First-principles data

CH₃CH(CH₃)OH* dissociation into CH₃CH(CH₃)O* + H* on the Ir(111) surface at an acac coverage of 3.1 nm⁻², 1.61 nm² cell, acac: acetylacetonate
functional: rev-vdW-DF2
remark: this method missed its lab check on clean surfaces' barriers; the layer has a lower arrangement that the search missed; the search may have missed a lower arrangement of the layer; it binds differently on the clean surface; the clean surface's cell may differ in width
TS energy shift, covered minus clean surface, gas-referenced: 0.57 eV

the reaction Si2Cl6* → 2 SiCl3* on Si-terminated PtSi(011) (axes b < a < c) precovered with 3.8 PF3 per nm², 1.58 nm² cell
functional: rev-vdW-DF2
remark: this method missed its lab check on clean surfaces' barriers; the layer has a lower arrangement that the search missed; the surface itself rearranges; only an estimate, as no saddle converged; the clean surface's value is doubtful; it binds differently on the clean surface
TS energy shift, covered minus clean surface, gas-referenced: 0.65 eV

N₂O(ad) → NO(ad) + N(ad) on Cp/Mo(110) (Cp precoverage 2.3 × 10¹⁴ cm⁻²), 1.75 nm² surface supercell
functional: optB88-vdW//rev-vdW-DF2
remark: the same calculation in rev-vdW-DF2 missed its lab check on clean surfaces' barriers; the clean surface's cell may differ in width; the clean surface's value is doubtful
TS energy shift, covered minus clean surface, gas-referenced: -0.45 eV

reaction Sc(MeCp)3* → Sc(cyclo[C(CH2)CHCHCHCH])(MeCp)2* + H* on Al/Sc-terminated Al3Sc(111) precovered with 6.9 H per nm², 2.03 nm² surface supercell
functional: rev-vdW-DF2
remark: this method missed its lab check on clean surfaces' barriers; the barrier may be too high, as the path starts above the reactants' lowest state; the search may have missed a lower arrangement of the layer
TS energy shift, covered minus clean surface, gas-referenced: 0.58 eV

the reaction Rh(MeCp)(chd)* → Rh(cyclo[CH2CHCHCHCHCH])(MeCp)* + H* on Rh(211) precovered with 7.9 NH per nm², 1.78 nm² cell, chd: 1,3-cyclohexadiene
functional: r2SCAN+rVV10//rev-vdW-DF2
remark: the same calculation in rev-vdW-DF2 missed its lab check on clean surfaces' barriers; the barrier may be too low, as DFT didn't follow the whole path; the slab's lower magnetic state isn't used; it binds differently on the clean surface; the clean surface's value is doubtful
TS energy shift, covered minus clean surface, gas-referenced: 4.00 eV

splitting of SiH₃CH₃* into CH₃* and SiH₃* on the silicon-terminated (10-12) face of NbSi₂ already carrying 5.2 adsorbed iodine atoms per square nanometer, 1.53 nm² surface supercell
functional: rev-vdW-DF2
remark: this method missed its lab check on clean surfaces' barriers; the surface itself rearranges; the layer rearranges into a higher form than its reference, and a lower one may exist; a lower path, on which other bonds change too, may exist; the clean surface was searched harder than the layer; it binds differently on the clean surface
TS energy shift, covered minus clean surface, gas-referenced: 1.07 eV

H₂* dissociation to 2 H* on Al₃Ta(110) (Al-terminated, 6.5 I/nm² precoverage), 1.4 nm² surface supercell
functional: optB88-vdW//rev-vdW-DF2
remark: the same calculation in rev-vdW-DF2 missed its lab check on clean surfaces' barriers; the layer has a lower arrangement that the search missed; the layer rearranges into a higher form than its reference, and a lower one may exist; the saddle is mainly another motion than the bond's breaking; it binds differently on the clean surface
TS energy shift, covered minus clean surface, gas-referenced: -0.20 eV

Si₃H₈* dissociation into SiH₃SiHSiH₃* and H* on Si-terminated Mo₃Si(110) with 14.8 preadsorbed F atoms per nm², 1.35 nm² surface supercell
functional: r2SCAN+rVV10//rev-vdW-DF2
remark: the same calculation in rev-vdW-DF2 missed its lab check on clean surfaces' barriers; the surface itself rearranges; counts from the reactant's rearranged layer; may include a further rebuilding of the surface; it binds differently on the clean surface
TS energy shift, covered minus clean surface, gas-referenced: 2.35 eV